First-principles data

| Formula | Symmetry | System | Functional | Atomic volume [Å³ per atom] |
|---|---|---|---|---|
| NaTa2Se | P4/nmm, no. 129 | ISPIN = 1 | r²SCAN | 21.0 |
| Ti2Ru2Si | P-3m1, no. 164 | - | r²SCAN | 13.9 |